RbGeIBr2 (space group #11) was studied in r²SCAN+rVV10, where its rubidium 4p occupation number per atom equals 6.0, its occupied Rb 4p band centre relative to the VBM equals -9.66 eV, its germanium 4s occupation number per atom equals 1.8, its occupied Ge 4s band centre relative to the VBM equals -5.92 eV, its germanium 4p occupation number per atom equals 1.9 and its iodine 5p occupation number per atom equals 5.3.

Within r2SCAN, Sr3Al3Si2 (space group Cmcm) is found to have an aluminum 3p occupation number per atom of 2.6, a barycentre of the filled part of the Al 3p band referenced to the Fermi energy of -2.53 eV, a silicon 3p occupation number per atom of 3.5 and a barycentre of the filled part of the Si 3p band referenced to the Fermi energy of -2.76 eV.

Within r²SCAN+rVV10, cesium barium uranium selenide (Cs2Ba2USe6) (space group #12) is found to have a cesium 5p occupation number per atom of 6.0, an occupied Cs 5p band centre relative to the VBM of -8.05 eV, a barium 5p occupation number per atom of 6.0, an occupied Ba 5p band centre relative to the VBM of -12.18 eV, a uranium 6d occupation number per atom of 2.9 and a uranium 5f occupation number per atom of 2.8.

cubic BaPuO3 was studied in r²SCAN+U, where its barium 5p occupation number per atom equals 5.9, its occupied Ba 5p band centre relative to the VBM equals -12.81 eV, its plutonium 6d occupation number per atom equals 1.5, its occupied Pu 6d band centre relative to the VBM equals -3.77 eV, its plutonium 5f occupation number per atom equals 4.8 and its occupied Pu 5f band centre relative to the VBM equals -1.19 eV.

the Sc-Au-Al compound Sc2AuAl3 (space group #166) was studied in r2SCAN, where its scandium 3d occupation number per atom equals 1.9, its barycentre of the filled part of the Sc 3d band referenced to the Fermi energy equals -1.50 eV, its gold 5d occupation number per atom equals 9.5, its barycentre of the filled part of the Au 5d band referenced to the Fermi energy equals -5.89 eV, its aluminum 3p occupation number per atom equals 2.5 and its barycentre of the filled part of the Al 3p band referenced to the Fermi energy equals -3.43 eV.

Within r2SCAN, copper manganese titanium sulfide (Cu2Mn3TiS8) (space group #166) is found to have a sulfur 3p occupation number per atom of 4.8 and a barycentre of the filled part of the S 3p band referenced to the Fermi energy of -3.83 eV.

Within r2SCAN, silver mercury cadmium fluoride (Ag2HgCdF8) (space group #22) is found to have a fluorine 2p occupation number per atom of 5.7 and an occupied F 2p band centre relative to the VBM of -3.07 eV.

Within r²SCAN+rVV10, C3H9HgI3S (space group #14) is found to have a mercury 5d occupation number per atom of 10, an occupied Hg 5d band centre relative to the VBM of -5.79 eV, a carbon 2p occupation number per atom of 3.3, a hydrogen 1s occupation number per atom of 0.6, an occupied H 1s band centre relative to the VBM of -5.63 eV and a sulfur 3p occupation number per atom of 3.6.

potassium nickel chloride (K3Ni2Cl7) (space group #139) was studied in r²SCAN+U, where its potassium 3p occupation number per atom equals 6.0, its occupied K 3p band centre relative to the VBM equals -11.48 eV, its nickel 3d occupation number per atom equals 8.3, its occupied Ni 3d band centre relative to the VBM equals -3.03 eV, its chlorine 3p occupation number per atom equals 5.7 and its occupied Cl 3p band centre relative to the VBM equals -1.42 eV.

Ti3MoGa (space group C2/m) was studied in r2SCAN, where its titanium 3d occupation number per atom equals 2.9, its barycentre of the filled part of the Ti 3d band referenced to the Fermi energy equals -1.39 eV, its molybdenum 4d occupation number per atom equals 5.6, its barycentre of the filled part of the Mo 4d band referenced to the Fermi energy equals -1.77 eV, its gallium 4s occupation number per atom equals 1.2 and its barycentre of the filled part of the Ga 4s band referenced to the Fermi energy equals -6.87 eV.

Within r²SCAN+U, CdCo(AsO4)(OH) (space group #62) is found to have a cadmium 4d occupation number per atom of 9.9, an occupied Cd 4d band centre relative to the VBM of -7.36 eV, a cobalt 3d occupation number per atom of 7.2, an occupied Co 3d band centre relative to the VBM of -2.39 eV, a hydrogen 1s occupation number per atom of 0.3 and an occupied H 1s band centre relative to the VBM of -7.20 eV.

Within r²SCAN+rVV10, Sb3NS3 (space group #176) is found to have a sulfur 3p occupation number per atom of 4.6 and an occupied S 3p band centre relative to the VBM of -2.78 eV.